r²SCAN predicts that Ga-site In in beta-Ga2O3 [C2/m] (charge state 0, at the Ga site coordinated by 6 O at 1.94–2.07 Å) has an avg. Bader charge (3 O sites, 2.1 Å from defect center) of -1.29 e, an avg. Bader charge (3 O sites, 2.2 Å from defect center) of -1.31 e, an avg. Bader charge (2 Ga sites, 3.1 Å from defect center) of 2.00 e, an avg. Bader charge (2 Ga sites, 3.2 Å from defect center) of 2.00 e, an avg. Bader charge (3 Ga sites, 3.3 Å from defect center) of 1.91 e and a net atomic charge from Bader analysis for one O atom 3.3 Å from the center of the defect of -1.30 e.

HSE06 on r2SCAN geometries (VASP) gives interstitial He at the intrinsic stacking fault on (111) in GaP [F-43m] (charge 0) (remark: not checked against measurements) a segregation energy at the lowest-energy site in the fault (negative = bound) of -0.219 eV.